Simulation summary

* 4H-SiC, nickel at an interstitial site, 4H polytype, charge +2, spin 1, about C3v symmetry, nucleus: Si with 4 C at 1.85 to 1.94 Å and 1 Ni at 2.56 Å, 2.56 Å from the atom with the most spin, mean of 3 alike: DFT-HSE06 net spin on the atom (in its Voronoi cell) 0.004 electrons, net s spin on the atom (in its PAW sphere) 0.001 electrons, net p spin on the atom (in its PAW sphere) 0.003 electrons, net d spin on the atom (in its PAW sphere) 0.001 electrons
* w-AlN with 33.3% Sc on the cation sublattice, ordered as complete columns parallel to c, stress-free, Al32Sc16N48 cell: DFT (LDA) lattice constant a 3.241 Å, lattice constant c 4.940 Å
* LuSi (space group Cmcm, no. 63), (011) top surface, current in that plane and perpendicular to [100], single crystal with fully diffuse surfaces: r2SCAN + a Boltzmann size-effect model (remark: not checked against measurements; its bulk resistivity comes from a calculation that missed its lab check) square-wire resistivity at 295 K (5 nm wide) 93.8 μΩ cm, square-wire resistivity at 295 K (10 nm wide) 60.0 μΩ cm, square-wire resistivity at 295 K (20 nm wide) 43.4 μΩ cm
* reaction Ti(N(CH3)2)(NH2)(Cp)* → Ti(N(CH3)2)Cp(NH)* + H* on N/Ti-terminated TiN(100): optB88-vdW//rev-vdW-DF2 (remark: the same calculation in rev-vdW-DF2 missed its lab check) activation barrier from the adsorbed reactant 0.99 eV
* alpha-Al2O3 (space group R-3c), Ge on Al's site next to interstitial H, in its lowest form at each charge: DFT-HSE06 (remark: not checked against measurements) lowest principal value of the elastic dipole (positive if it expands the crystal) (charge 0) 0.8 eV, middle principal value of the elastic dipole (positive if it expands the crystal) (charge 0) 15.6 eV, highest principal value of the elastic dipole (positive if it expands the crystal) (charge 0) 15.6 eV
* gas-phase reaction Ru(thd)3 → Ru(thd)2 + thd, thd: 2,2,6,6-tetramethyl-3,5-heptanedionato: ωB97M-V//PBE0-D3(BJ) (remark: not checked against measurements) bond dissociation enthalpy at 298 K 347.4 kJ/mol, Gibbs energy of reaction at 298 K and 1 bar 273 kJ/mol, Gibbs energy of reaction at 500 K and 1 bar 221 kJ/mol, Gibbs energy of reaction at 700 K and 1 bar 170 kJ/mol
* hydroxyl-covered monoclinic HfO₂(001) with a bridging OH density of 7.6 × 10¹⁴ cm⁻², N atom (in C8H25HfN4; bonded to 2 C and Hf; one of 2 alike) of reacted Hf(NMe2)4 (turned into C8H25HfN4 (with H from the slab, on Hf and O)), coverage 0.95 per nm²: r2SCAN+rVV10 (remark: other products may be lower) bond length N-C 1.45 Å, bond length N-Hf 2.09 Å, height above the adsorbate-free surface's top heavy atom 3.5 Å
* (111) facet of In₂O₃ in the bixbyite structure, hydroxylated to 3.4 bridging OH per nm², C atom (in C2H5S; bonded to 2 H, C and S) of reacted EtSH (split into C2H5S (on In) and H (on O)), coverage 0.56 per nm²: HSE06 ΔSCF on r2SCAN+rVV10 geometries (remark: not checked against measurements; other products may be lower) core-level C 1s binding-energy shift (relative to C bonded to 2 H, C and S in gaseous EtSH) -1.98 eV
* bare Ru(0001), reaction Ta(NMe2)5 → Ta(NMe2)4* + NMe2* (Ta(NMe2)5 = pentakis(dimethylamido)tantalum) at a full inhibitor layer of butanethiol (bound by BuSH → C4H9S* + ½ H2; 5.7 per nm²), 1.57 nm² cell, gas at 10 Pa: transition-state theory on r2SCAN+rVV10 (remark: not checked against measurements; a surface atom is drawn up, over an unknown barrier; from a constrained structure, not a true saddle; the top may be a constrained point on the way into the layer; with estimated vibrations) log10 of the prefactor of the reaction from the adsorbed state in s⁻¹ (250 °C) 9.6, log10 of the rate constant of the reaction from the adsorbed state in s⁻¹ (250 °C) -57.6
* a-SiO₂ with a surface OH coverage of 4.1 per nm², full inhibitor layer of acetylacetone (enol) (bound by Hacac → C5H7O2* + H*, opening a bond of the surface), 1.45 nm² cell, 0.7 molecules per nm²: r2SCAN+rVV10 (remark: one more molecule would fit; one patch of a glass that a learned potential made; the slab has a lower form; this layer may not form) fraction of the surface covered by the molecules' van der Waals spheres 0.24, diameter of the widest opening 8.0 Å, mean height of the molecules' top atoms above the surface 4.3 Å
* amorphous In-Zn-O with In:Zn = 1:3, O atom (bonded to 2 In and 1 Zn; 3.10 Å from the defect) at an O vacancy (charge +2; the missing O was bonded to 4 Zn; nearest metals Zn at 2.4 Å, Zn at 2.5 Å, Zn at 2.6 Å, Zn at 2.6 Å and Zn at 3.3 Å): LAK on r2SCAN geometries (remark: such values missed their lab check; a learned potential made the glass; includes a lasting rearrangement of the glass) quadrupole coupling C_Q of ¹⁷O 3.49 MHz
* bare Si(100) in the p(2×2) buckled-dimer reconstruction, Pt atom (bonded to 4 C, and to Si of the surface) of intact adsorbed Pt(MeCp)Me3, coverage 0.85 per nm²: r2SCAN+rVV10 (remark: partly dissociated, with a bond stretched by over 18%; at best metastable, as a reacted form is lower) shortest bond length Pt-C 2.03 Å, longest bond length Pt-C 2.44 Å, bond length Pt-Si (to the surface) 2.45 Å, height above the adsorbate-free surface's top heavy atom 2.3 Å
* hydroxylated hexagonal La₂O₃(0001) (rearranged, surface OH) with 1.7 HCl/nm² adsorbed, 1.20 nm² cell: r2SCAN+rVV10 (remark: a rebuilt layer, which a real surface needn't reach; from a provisional projection) mean H-La ICOHP (added H bonded to 1 La and 1 O) -0.29 eV, mean H-La bond order ICOBI (added H bonded to 1 La and 1 O) 0.02, mean H-O ICOHP (added H bonded to 1 La and 1 O) -9.27 eV, mean H-O bond order ICOBI (added H bonded to 1 La and 1 O) 0.69
* Mo₅Si₃ (space group I4/mcm, no. 140), molybdenum vacancy: DFT-PBEsol (remark: the same calculation in r2SCAN missed its lab check on diffusion in compounds) effective formation energy (stoichiometric crystal at 300 °C) 1.16 eV
* O vacancy near the interface of HfO₂/SiO₂ on Si(110), 3.5 Å into the amorphous HfO2 from interface 2, the first interface of SiO2 with HfO2, at a site bonded to 3 Hf: DFT-HSE06 (remark: one site in one model; shallow levels aren't counted; the defect moves or rebonds away from this site; a lower structure may be missing) stable charge across the gap of Si 2 e
* RhAl(001)/KNbO₃(001)/RhAl(001) capacitor (P4mm film, Rh-terminated electrodes) under short-circuit boundary conditions, 17 cation planes thick, ending in NbO2, CsCl-type RhAl strained to fit the film, abrupt single-domain model, planes counted from the interface that the polarization points away from: r2SCAN+rVV10 (remark: not checked against measurements; the electrode is strained by up to 5.6%) density of states at the Fermi level in cation plane 13 0.33 per eV per cation, density of states at the Fermi level in cation plane 14 0.0051 per eV per cation, density of states at the Fermi level in cation plane 15 0.40 per eV per cation, density of states at the Fermi level in cation plane 16 0.0064 per eV per cation, density of states at the Fermi level in cation plane 17 0.27 per eV per cation
* clean NiSi(010) (Pnma setting, b the shortest axis), N atom (bonded to 3 F, and to Ni of the surface) of intact adsorbed NF3, coverage 0.89 per nm²: r2SCAN on r2SCAN+rVV10 geometries (remark: the thin slab distorts; the surface is metastable, as it has a lower form; at best metastable, as a reacted form is lower) Bader charge of N (ground state) 0.77 e, Bader charge of N (with the core hole, counting its charge) 0.34 e, adsorbate's gain of Bader electrons with the core hole (which overstates the charge transfer) 1.02
* amorphous InGaZnO4 (cooled at 270 K/ps), O atom (neighbours In at 2.18 Å (which has 5 O), In at 2.22 Å (5 O), In at 2.26 Å (6 O), In at 2.27 Å (5 O)), defect-free, quenched sample 8: DFT-r2SCAN (remark: not checked against measurements; a learned potential made the glass) initial-state O 1s binding-energy shift (relative to its element's mean in the defect-free film) -0.13 eV
* wurtzite AlN, 180° domain wall, (10-10) wall plane, the zigzag inversion boundary IDB*, at +3% biaxial strain across the polar axis: DFT-r2SCAN (remark: not checked against measurements) wall energy 210.9 mJ/m², barrier for the whole wall to move one step 389.6 mJ/m², change in polarization across the wall 241.9 μC/cm²
* amorphous In-Zn-O with In:Zn = 1:2, O atom (bonded to 3 In and 1 Zn; 2.60 Å from the defect) at an O vacancy holding one H (charge -1; as H on metal; the missing O was bonded to 4 In; nearest metals In at 1.9 Å, In at 2.2 Å, In at 2.3 Å, In at 2.7 Å and Zn at 2.9 Å): DFT-r2SCAN (remark: such values missed their lab check; a learned potential made the glass; it may ionize in a larger cell; metals trap two of the electrons, and in HSE06 such forms are almost never as stable as charge +1) quadrupole coupling C_Q of ¹⁷O 2.16 MHz, field-gradient asymmetry η 0.22
* product complex for the gas-phase ligand-exchange reaction RhCl(CO)₂ + AlH₃ → RhH(CO)₂ + AlH₂Cl, singlet: PBE0-D3(BJ)//ωB97X-D3(BJ) (remark: not checked against measurements) enthalpy at 298 K relative to the separated reactants -283.6 kJ/mol
* [Ga(C₇H₃NO₄)(H₂O)₃]⁺(aq), octahedral, singlet, ligand bound by 2 carboxyl O and 1 ring N; ligand, in any protonation state: dipicolinate: ωB97M-V/SMD//B3LYP-D4 with no outer waters intrinsic atomic orbital charge on Ga 1.36 e, intrinsic atomic orbital charge on the dipicolinate ligand -1.10 e, mean intrinsic atomic orbital charge per water ligand 0.24 e, intrinsic atomic orbital charge on the most positive H 0.458 e
* the aqueous cleavage of the Si-N bond of SiF3-N(SiH3)2 (a cluster model of silicon nitride) by HF with HCl, 3 further explicit waters, etchant at 1 mol/L, its parts already together, associative path: r2SCAN-D4/SMD//B3LYP-D4 (remark: this method missed its lab check; ωB97M-V's Si-N barriers are far below those from measured etch rates) Gibbs energy barrier at 25 °C (largest rise from the reactants or any minimum reached first) 41.0 kJ/mol, log10 of the Eyring rate per bond in s⁻¹ (25 °C, 1 mol/L of preassociated etchant) 5.6
* gas-phase elimination of the SiH₃⁻ anion from SnH₃(SiH₃)⁻ to leave SnH₃: ωB97M-V//ωB97X-D3(BJ) (remark: not checked against measurements; the ion is at best metastable) dissociation energy at 0 K 1.35 eV